| Crystal | Symmetry | System | Theory | Remark | Energy of formation [eV/atom] | expt. |
|---|---|---|---|---|---|---|
| ReSeTe | - | sheet | PBE | - | 0.07 | - |
| Ta-Nb-V compound TaNbV₄ | No. 216 | - | r2SCAN | doubtful: it includes the strain energy of another functional's geometry | -0.08 | - |
| SnMg₂SiP₄ | No. 82 | - | SCAN | doubtful: it includes the strain energy of another functional's geometry | -0.45 | - |
| lead tin titanium oxide Pb₂SnTiO₆ | No. 225 | - | PBE | - | -1.76 | - |
| LiAg7 | Fm-3m | - | PBEsol | - | -0.07 | - |
| K₄I₃Cl | No. 221 | - | PBE | - | -1.68 | - |
| GeO₂ | No. 5 | - | LDA | - | -1.73 | GeO2 (phase not stated): formation enthalpy -131.7 kcal/mol (298 K) |
| MoZrCN | No. 160 | - | PET-OMat-S (machine-learned potential) | - | -0.77 | - |